Simulation summary

At the optB88-vdW//rev-vdW-DF2 level, CN adsorbed on Rh(100) (lateral cell area: 1.16 nm²) (remark: lies above a mixture of thinner and denser layers in rev-vdW-DF2) shows an average formation energy per adsorbate at a coverage of 7.7 nm⁻², relative to gas-phase CH₄, NH₃ and H₂ of 1.98 eV, an average formation energy per adsorbate at a coverage of 11.2 nm⁻², relative to gas-phase CH₄, NH₃ and H₂ of 2.64 eV and an average formation energy per adsorbate at a coverage of 12.0 nm⁻², relative to gas-phase CH₄, NH₃ and H₂ of 2.83 eV. According to HSE06-D3(BJ)//r2SCAN+rVV10, the etch step (*N)2(*NH)Si(NH2) + HF(g) + NH3(g) → (*N)2SiF(NH2)···*NH2 + NH3(g) (HF adding across the Si-N back bond (to *NH), with NH3 as the proton's relay) on non-crystalline Si₃N₄ with surface concentrations [NH₂] = 4.3 nm⁻² and [NH] = 4.3 nm⁻² (reacting Si with initial Si–N 1.71, 1.71, 1.81, 1.85 Å, 1.16 nm² supercell) (remark: one patch of a glass that a learned potential made; one site of one small amorphous model; the surface is metastable, as it has a lower form) has a calculated band gap of the thin slab before the reaction step, including surface states of 4.34 eV, a pre-reaction highest occupied energy level of the slab with respect to vacuum of -5.17 eV and an energy of the lowest unoccupied state of the initial slab, referenced to vacuum of -0.83 eV. At the r2SCAN meta-GGA level, an O atom (bonded to 3 In at 2.03 to 2.12 Å) in a-In–Ga–Zn–O with cation ratio In:Ga:Zn = 10:1:1 (defect-free, melt-quenched sample 5) (remark: such values missed their lab check; a learned potential made the glass) shows a ¹⁷O NMR quadrupolar coupling parameter C_Q of 4.57 MHz and an EFG tensor asymmetry of 0.05. At the r2SCAN+rVV10 level, the reaction Si-O + CH3OH → Si-OCH3 + H-O of one molecule with one Si-O bond in bridged organosilica glass (SiCOH) with 25% CH₂ and 75% O bridges (simulated as Si₃₂C₁₆O₄₈H₃₂) (single typical site: bond length 1.62 Å, Si under attack with 4 O neighbors, departing O with 2 Si neighbors and a bond angle of 128°) (remark: the glass is a bond-switching model; rough, as the saddle's unstable mode wasn't resolved) shows a zero-point energy correction to the transition-state energy relative to the free gas and the empty glass of 0.06 eV. According to HSE06 ΔSCF on r2SCAN geometries, yttrium at the zirconium position paired with tungsten at the hafnium position (Y_Zr–W_Hf) in HfZrO₄ (hafnium zirconium oxide) [Pc, monoclinic] (polar orthorhombic phase, Hf and Zr in alternate (001) planes, charge +1, atom: O with 1 W at 1.90 Å, 1 Y at 2.22 Å and 1 Zr at 2.23 Å, 1.9 Å from the defect) (remark: such values missed their lab check) has a ΔE_B(O 1s) relative to the same site in the perfect lattice of 0.67 eV and an O 1s core-level binding energy shift relative to the average over O sites in the perfect crystal of 0.43 eV. At the GGA-PBEsol level, La/V co-substituted rutile TiO₂ (1 La and 1 V per 16 f.u., each replacing one Ti) (lowest-energy configuration found, relaxed to zero stress, space group P1, parent rutile axes with a ≤ b) (remark: not checked against measurements; the rutile cell is partly reconstructed; the rutile cell can't hold a distortion that may lower it; undoped rutile TiO2 comes out much too soft; includes local shifts around the defects) shows an average polar displacement of Ti along a of 0.036 angstrom, an avg. Ti polar shift ∥ b of 0.026 angstrom and a mean Ti polar displacement ⟨u_c⟩ of 0.027 angstrom. According to G0W0@ωB97X-D3(BJ)//ωB97X-D3(BJ), gaseous HfCpF3 (name: (cyclopentadienyl)trifluorohafnium) (remark: not checked against measurements) has an E_B of occupied level 7 (numbered from the HOMO, degenerate levels grouped) of 15.3 eV, an E_B of occupied level 8 (numbered from the HOMO, degenerate levels grouped) of 15.3 eV, an E_B of occupied level 9 (numbered from the HOMO, degenerate levels grouped) of 18.4 eV, an E_B of occupied level 10 (numbered from the HOMO, degenerate levels grouped) of 18.9 eV, an E_B of occupied level 11 (numbered from the HOMO, degenerate levels grouped) of 23.5 eV and an E_B of occupied level 12 (numbered from the HOMO, degenerate levels grouped) of 28.0 eV. According to ωB97M-V/SMD//B3LYP-D4, the aqueous cleavage of the Si-O bond of the silicon oxynitride cluster model Si(NH₂)₃-OSiH₃ by HF with HCl (explicit solvation by 3 extra waters, 1 molar etchant in preassociated form, associative channel) (remark: this method missed its lab check) has a ΔE(IM3, adduct) relative to separated reactants of -173.7 kJ mol⁻¹, a ΔE_el(TS4, H transfer) vs. separated reactants of -158.1 kJ mol⁻¹, a ΔE(INT4, adduct) vs. separated reactants of -161.9 kJ mol⁻¹, an electronic energy of the 5th TS (Si-O bond breaks) minus the sum of the electronic energies of the isolated reactants of -158.3 kJ mol⁻¹ and an electronic energy of the product complex relative to the isolated reactants of -247.7 kJ mol⁻¹. According to LAK on r2SCAN geometries, an In atom (neighbours O at 2.01, 2.05, 2.07 and 2.08 Å; nearest metal Ga at 3.16 Å; 3.41 Å from the defect) at an O vacancy holding one H (charge 0; as H on metal; the missing O was bonded to 3 Ga; nearest metals Ga at 1.8 Å, Ga at 2.1 Å, Ga at 2.3 Å, Zn at 2.8 Å and Ga at 3.1 Å) in a-In–Ga–Zn–O with cation ratio In:Ga:Zn = 1:4:1 (remark: not checked against measurements; a learned potential made the glass; the isotropic part lacks core polarization; this form is never the stable one in HSE06) has a ¹¹⁵In Fermi contact hyperfine coupling of 112 MHz, a smallest-magnitude principal value of the ¹¹⁵In hyperfine tensor of 110 MHz, a principal value of A(¹¹⁵In) with the second-largest magnitude of 110 MHz and a largest-magnitude principal value of the ¹¹⁵In hyperfine tensor of 116 MHz. At the ωB97X-D3(BJ) level, gaseous TeMe(NHtBu) (name: (tert-butylamido)(methyl)tellurium) shows a r(Te-C) (center to ligand) of 2.117 angstrom, a distance between Te and N of 2.014 angstrom and a C–Te–N valence angle of 94 degrees. At the r2SCAN+rVV10 level, Mg+Mo co-substituted ZrO₂ with the tetragonal P42/nmc structure (cation-site fractions: 6.25% Mg, 6.25% Mo) (unstressed, disorder represented by a single Zr₂₈Mg₂Mo₂O₆₄ quasirandom cell) (remark: not checked against measurements) shows a calculated energy gap (counting any defect levels) of 2.54 eV. At the RPBE level, interstitial H at the coherent interface of C54 TiSi2(001) with O-terminated α-quartz SiO2(0001) (one solute atom per 0.59 nm², matched at 1:1 surface cells, rotated by 0.1°, SiO2 strained by -2.9% and -3.4%, with a the shortest axis and c the longest) (remark: the same calculation in r2SCAN missed its lab check; an idealized interface, with no sites tried inside the SiO2; the fracture surfaces are metastable; the host has moments that may be an artifact; the conductor would break within itself first; the bare oxygen-rich face may have a lower form) shows a change in Griffith work of interfacial separation per solute atom (Rice-Wang, negative if embrittling), solute on the TiSi₂ fracture surface of -1.03 eV. At the rev-vdW-DF2//r2SCAN+rVV10 level, the reaction GeH3SiH3(g) → GeH3* + SiH3* (dissociative adsorption) at the two atoms of one dimer (bare Ge and bare Ge) on otherwise H-saturated Ge(001)(2×1) (lateral cell area of 2.56 nm²) (remark: r2SCAN+rVV10 missed its lab check on barriers) shows an energy barrier measured from the adsorbed state of 0.54 eV, a ΔE_TS with reactants at infinite separation as reference of 0.04 eV, a reverse barrier height E_b,rev of 1.80 eV and an overall energy barrier (largest rise from any state to a later one) of 0.54 eV. At the r2SCAN meta-GGA level, an O atom (bonded to 2 In and 1 Ga; 2.93 Å from the defect) at interstitial H (charge -1; as H on metal; nearest metals Ga at 1.5 Å, Ga at 2.6 Å, Ga at 2.8 Å, Ga at 3.4 Å and Zn at 3.4 Å) in a-In–Ga–Zn–O with cation ratio In:Ga:Zn = 1:2:1 (remark: not checked against measurements; a learned potential made the glass; usually not the lowest form at this charge; includes a lasting rearrangement of the glass; without the cell's charged background, about 0.2 eV higher per unit of positive charge; with the core hole its sign may differ) shows an initial-state ΔBE(O 1s) vs. the O mean in the defect-free film of -0.32 eV and an initial-state ΔBE(O 1s) vs. the same atom without the defect of -0.10 eV. According to RPBE, Cu substituting for Mo at the coincidence interface of tetragonal MoSi2(110) with β-Si3N4(0001) (one solute atom per 0.53 nm², matched at 3:1 surface cells, rotated by 29.9°, Si3N4 strained by 3.1% and 2.8%) (remark: the same calculation in r2SCAN missed its lab check; an idealized interface, with no sites tried inside the Si3N4; the fracture surfaces are metastable; includes a transfer of charge that parted faces wouldn't have) has a change in Griffith work of interfacial separation per solute atom (Rice-Wang, negative if embrittling), solute on the Si₃N₄ fracture surface of 1.99 eV. At the harmonic transition-state theory on rev-vdW-DF2 level, the reaction CH3CH(CH3)NCHCH3* → CH3CH(CH3)NCCH3* + H* on Al/Cu-terminated η2-CuAl(001) (axes b < c < a) (remark: this method missed its lab check on barriers) shows a log10(k_1/s⁻¹), forward step, T = 200 °C of 10.0, a log10(k_1/s⁻¹), forward step, T = 300 °C of 10.6, a log10(k_1/s⁻¹), forward step, T = 400 °C of 11.0, a log10(k_rev/s⁻¹) at 300 °C, per site at unit coverages of 9.6 and a log10 of the reaction probability per gas-surface collision at 300 °C of 0.0. According to PBEsol ΔSCF on r2SCAN+rVV10 geometries, an O atom (in CH3O3S; bonded to S, and to Cu of the surface) of reacted MeSO3H (split into CH3O3S (on Cu) and H (on O)) on bare Cu2O(111) (coverage 0.81 per nm²) (remark: its lab check passed, but had no case like this; another termination may be more stable; the surface is metastable, as it has a lower form; includes a rearrangement of the slab; other products may be lower) has an O 1s binding energy (referenced to the vacuum level of the adsorbate-free surface, calibrated to one measured line) of 537.15 eV and an O 1s binding energy shift relative to the substrate peak of 1.14 eV. According to DFT-LDA, monoclinic P21/c Hf₀.₅Zr₀.₅O₂ co-doped with Zn (3.12%) and W (3.12%) on the cation sublattice (unstressed, disorder represented by a single Hf₁₅Zr₁₅ZnWO₆₄ quasirandom cell) (remark: not checked against measurements) has a shortest pseudocubic lattice parameter of 5.057 angstrom, an intermediate pseudocubic lattice constant of 5.150 angstrom and a max(a_pc, b_pc, c_pc) of 5.217 angstrom. According to BEEF-vdW on rev-vdW-DF2 geometries, an ordered monolayer of the alkyne C10H18 (R-C≡CH → RCC* + ½ H2, R = octyl) on bare Pt(111) substrate (1-molecule cell, 3.75 molecules/nm²) (remark: not checked against measurements) has an energy change per molecule on reaction of the gas with the uncoated surface (negative if energy is released) of -1.22 eV and a bare-substrate work function of 5.92 eV. At the PBEsol on rescaled r2SCAN geometries level, a free-standing 0.42 nm thick (10-10) film of trigonal Ni₂Al₃ intermetallic [P3̄m1, trigonal] (4 atomic layers, Al-terminated on both sides, T = 300 K, transport along [12̄10]) (remark: not checked against measurements; very sensitive to the Fermi level) shows a ballistic conductance normalised to width of 2.49 G₀/nm, a Sharvin conductance per unit cross section G_Sh/A of 0.464 ×10¹⁵ S/m², a bulk-normalized ballistic conductance per area of 0.780 and a conductivity normalised by its bulk value at the same constant τ of 0.563. At the r2SCAN+rVV10//rev-vdW-DF2 level, the reaction TiBr4* + SiI3* → TiBr3* + SiBrI3* on Si-terminated C49-TiSi2(021) (axes a < c < b) (remark: the same calculation in rev-vdW-DF2 missed its lab check; an adsorbed state has a lower form, perhaps behind a barrier; the surface itself rearranges; an adsorbate has partly split; close to its periodic image, so may depend on the cell's size; only an estimate, as no saddle converged; further bonds break past the saddle) shows an E_a relative to separately adsorbed reactants of 0.78 eV. According to GGA-PBEsol, a 5-atom Rh cluster on bare monoclinic WO3(001) (unreacted with the surface) (remark: the same calculation in r2SCAN+rVV10 missed its lab check; may include a change of the surface itself; the flat form isn't level) has an E(heaped or upright) − E(flat-lying) of -1.73 eV. According to r2SCAN+rVV10, a polar o-phase (Pca21) Hf₀.₅Zr₀.₅O₂ (111) layer between two grounded Pt (111) contacts (6 cation planes thick, ordered alloy, fcc Pt strained to fit the film, abrupt single-domain model, polarization counted from cubic fluorite, with 1/2 O removed for each outermost cation at its top interface, at the bottom electrode) (remark: this method missed its lab check; an electrode reconstructed; includes any change in the interface's bonding) has a change in electron Schottky barrier height on polarization reversal (P away from minus toward the electrode) of 0.07 eV and an eff. screening length of 0.010 angstrom. At the r2SCAN meta-GGA level, a Zn atom (bonded to 4 O; 3.85 Å from the defect) at an O vacancy holding one H (charge +1; as H on metal; the missing O was bonded to 1 Ga and 2 Zn; nearest metals Ga at 1.8 Å, Zn at 1.9 Å, Zn at 2.6 Å, Zn at 3.4 Å and Ga at 3.4 Å) in gallium zinc oxide (amorphous, 1 Ga per 2 Zn) (remark: such values missed their lab check; a learned potential made the glass) shows a ⁶⁷Zn NMR quadrupolar coupling parameter C_Q of 22.4 MHz and an EFG tensor asymmetry of 0.86. At the TASK level, near-interfacial O_i defect in an a-Hf₀.₅Zr₀.₅O₂/a-SiO₂ stack (within amorphous Hf₀.₅Zr₀.₅O₂, 1.2 Å off interface 1, attached to 3 Zr in charge state q = +1, to 3 Zr in charge state q = -2) (remark: one site in one model; the glass itself may hold the carrier; includes a wider rearrangement of the stack; the defect moves or rebonds away from this site; not converged with the cell's size; the same calculation in HSE06 missed its lab check) shows a (0/-2) charge transition level above the a-Hf₀.₅Zr₀.₅O₂ VBM of 0.87 eV. According to r2SCAN meta-GGA, vacancy-mediated migration of rhenium in cubic Al₃Sc intermetallic [Pm3̄m, cubic] (substitutional on the Al site, paired with V_Al) has a Bader charge on Re at the saddle point of -3.09 e, a Re magnetic moment at the saddle point of 0 Bohr magnetons, a defect relaxation volume in the saddle-point configuration of -1.4 Å3, a minimum Re-Al distance at the transition state of 2.48 angstrom and a minimum Re-Sc distance at the transition state of 2.82 angstrom. At the GGA-PBEsol level, the band of the bend of OH bonded to two Zr (the lower in wavenumber of 2 such; one mode per cell) at the reacting site before the step O-HfCl3* + H2O → O-HfCl2(OH)* + HCl (earlier: HfCl4 binds at O-H and loses Cl as HCl) on hydroxylated m-ZrO₂(1̄11) with 4.5 bridging OH/nm² (A_cell = 1.3 nm²) (remark: not checked against measurements) shows an IR band intensity per simulation cell (electric field along the surface normal) of 0.1 km/mol. At the HISS + one-dimensional multiphonon theory with HSE06 coupling level, ruthenium at the silicon position (Ru_Si) in 4H-SiC (Si(h) site, total magnetization 0 μ_B (q = 0) and 1 μ_B (q = -1)) (remark: such values missed their lab check badly, and real capture can be far faster) shows a direct non-radiative multiphonon capture cross-section for electrons at 300 K, defect initially in charge state 0 of 2.2e-15 cm². According to HSE06 on r2SCAN geometries, an In atom (bonded to 5 O; 3.11 Å from the defect) at an O vacancy with one H 2.6 Å away (charge -1; as H on metal; the missing O was bonded to 3 In; the metals nearest to the vacant site are In at 1.7 Å, In at 1.8 Å, In at 2.3 Å, In at 3.1 Å and Ga at 3.4 Å) in amorphous In-Ga-Zn oxide (In:Ga:Zn = 2:1:1) (remark: such values missed their lab check, which had only other elements; a learned potential made the glass; it may ionize in a larger cell; metals trap two of the electrons, and in HSE06 such forms are almost never as stable as charge +1; the sign means little, as η is near 1) has a ¹¹⁵In C_Q of -197 MHz. At the rev-vdW-DF2 level, adsorbed CH₃CH₂I → adsorbed CH₃CHI + adsorbed H on Ir(111) bearing 2.5 Me-amd ligands per nm² (1.61 nm² cell, Me-amd: N,N'-dimethylacetamidinate) shows a d(C–H) at the transition state for the bond being cleaved of 1.29 angstrom, a magnitude of the imaginary frequency at the transition state in the rigid-slab approximation of 295 1/cm, a net Bader charge of the adsorbate at the transition state of 0.11 e and a ZPVE correction to the forward barrier height of -0.10 eV. At the HSE06 hybrid DFT level, tellurium on a lattice site paired with germanium on a lattice site (Te_Si–Ge_Si) in c-Si (charge +1, spin 1/2, about C3v symmetry, nucleus: Si with 4 Si at 2.35 to 2.36 Å, 8.17 Å from the atom with the most spin, mean of 6 alike) (remark: probably depends on the cell's size; sensitive to the k-mesh; the isotropic part lacks core polarization) shows a Si-29 contact hyperfine constant of -16.5 MHz and a ²⁹Si anisotropic hyperfine parameter b (with A∥ = a + 2b) of -0.24 MHz. According to r2SCAN+rVV10, an F atom (bonded to C; one of 2 alike) of intact adsorbed CHF3 on fluorinated monoclinic HfO2(001), with 7.6 bridging F per nm² (coverage 0.95 per nm²) (remark: one of several forms of this termination; the surface is metastable, as it has a lower form) has a length of the F–C bond of 1.32 angstrom and a height above the topmost non-hydrogen atom of the adsorbate-free surface of 3.0 angstrom.